Computed values

Sr2ScBiO6 [C2/c] by PBEsol -> Bi-site bond length averaged over the 6 nearest neighbours 2.095 Å
YBiSc8Ga2N12 [C2/m] by r2SCAN -> Bi-site bond length averaged over the 6 nearest neighbours 2.358 Å
Au2AgBi [P-6m2], same cell size and shape as Au2AgSn by PBEsol -> Bi-site bond length averaged over the 6 nearest neighbours 2.819 Å